Within DFT-r2SCAN, a free-standing 1.43 nm thick (001) film of Ru2Al3 in I4/mmm (10 atomic layers, both faces Al-terminated and cut 1.26 Å above the next Ru layer, 300 K, current along [110]) (remark: not checked against measurements) is found to have a ballistic conductance per width (Fermi level shifted by -0.2 eV) of 10.1 G₀/nm, a ballistic conductance per width (Fermi level shifted by -0.1 eV) of 9.47 G₀/nm, a ballistic conductance per width (Fermi level shifted by +0.1 eV) of 8.43 G₀/nm and a ballistic conductance per width (Fermi level shifted by +0.2 eV) of 7.92 G₀/nm.

Within DFT-r2SCAN, an unsupported (110) film with a thickness of 0.83 nm, made of cubic PtAl2 in Fm-3m (4 atomic layers, 300 K, current along [001]) (remark: not checked against measurements) is found to have a ballistic conductance per width of 6.49 G₀/nm, a ballistic conductance per cross-sectional area of 0.602 ×10¹⁵ S/m², a ratio to the bulk's ballistic conductance per area of 0.654 and a ratio to the bulk's conductivity (at the same constant relaxation time) of 0.461.

An unsupported (001) film with a thickness of 0.57 nm, made of tetragonal TaP in I41md (4 atomic layers, unlike faces with the top one Ta-terminated, with 9 F atoms/nm² adsorbed in an ordered layer on the top face, 300 K, current along the more conductive in-plane <100> axis) was studied in DFT-r2SCAN (remark: not checked against measurements), where its ballistic conductance per width (Fermi level shifted by -0.2 eV) equals 6.05 G₀/nm, its ballistic conductance per width (Fermi level shifted by -0.1 eV) equals 5.56 G₀/nm, its ballistic conductance per width (Fermi level shifted by +0.1 eV) equals 6.06 G₀/nm and its ballistic conductance per width (Fermi level shifted by +0.2 eV) equals 5.28 G₀/nm.

An unsupported (001) film with a thickness of 1.17 nm, made of tetragonal TaAs in I41md (8 atomic layers, unlike faces with the top one Ta-terminated, with 8.4 H atoms/nm² adsorbed in an ordered layer on the top face, 300 K, current along the less conductive in-plane <100> axis) was studied in PBEsol on rescaled r2SCAN geometries (remark: not checked against measurements), where its ballistic conductance per width equals 4.66 G₀/nm, its ballistic conductance per cross-sectional area equals 0.310 ×10¹⁵ S/m², its ratio to the bulk's ballistic conductance per area equals 7.64 and its ratio to the bulk's conductivity (at the same constant relaxation time) equals 4.12.

Within RPBE on rescaled r2SCAN geometries, an unsupported (100) film with a thickness of 1.26 nm, made of orthorhombic Cu3Al in Pmmn (with the a axis shorter than b, 6 atomic layers, 300 K, current along [001]) (remark: not checked against measurements) is found to have a ballistic conductance per width of 13.8 G₀/nm, a ballistic conductance per cross-sectional area of 0.834 ×10¹⁵ S/m², a ratio to the bulk's ballistic conductance per area of 0.891 and a ratio to the bulk's conductivity (at the same constant relaxation time) of 0.774.

Within DFT-r2SCAN, an unsupported (110) film with a thickness of 2.97 nm, made of cubic OsAl in Pm-3m (14 atomic layers, 300 K, current along [001]) (remark: not checked against measurements) is found to have a ballistic conductance per width of 44.5 G₀/nm, a ballistic conductance per cross-sectional area of 1.16 ×10¹⁵ S/m², a ratio to the bulk's ballistic conductance per area of 0.925 and a ratio to the bulk's conductivity (at the same constant relaxation time) of 0.750.

A free-standing 0.79 nm thick (0001) film of Co in P63/mmc (4 atomic layers, with 9.6 Cl atoms/nm² adsorbed in an ordered layer on the top face, 300 K, current along [11-20]) was studied in r2SCAN on rescaled PBEsol geometries (remark: not checked against measurements; a lower magnetic state may have been missed; the adsorbed atoms are so close that they probably repel and overlap), where its ballistic conductance per width equals 8.35 G₀/nm, its ballistic conductance per cross-sectional area equals 0.809 ×10¹⁵ S/m², its ratio to the bulk's ballistic conductance per area equals 0.763, its ratio to the bulk's conductivity (at the same constant relaxation time) equals 0.708, its share of the ballistic conductance in the majority spin channel equals 54 % and its ratio to the clean film's ballistic conductance (along the same crystal direction) equals 0.779.

Within DFT-r2SCAN, an unsupported (110) film with a thickness of 0.62 nm, made of cubic CoSi in P213 (12 atomic layers, both faces Si-terminated and cut 0.58 Å above the next Co/Si layer, with 3.7 Cl atoms/nm² adsorbed in an ordered layer on the top face, 300 K, current along [1-10]) (remark: not checked against measurements; magnetic here, unlike the bulk, perhaps spuriously; functionals differ widely on its moments; very sensitive to the Fermi level) is found to have a ballistic conductance per width of 0.790 G₀/nm, a ballistic conductance per cross-sectional area of 0.0988 ×10¹⁵ S/m², a ratio to the bulk's ballistic conductance per area of 1.50, a ratio to the bulk's conductivity (at the same constant relaxation time) of 2.67, a share of the ballistic conductance in the majority spin channel of 87 % and a ratio to the clean film's ballistic conductance (along the same crystal direction) of 0.612.